## NiSi in No. 62, indium diffusing by the vacancy mechanism, substitutional on the Si site, paired with a Si vacancy, b < a < c setting
PBEsol on r2SCAN geometries results
remark: the same calculation in r2SCAN missed its lab check; an upper bound
Q at fixed vacancy concentration: 1.40 eV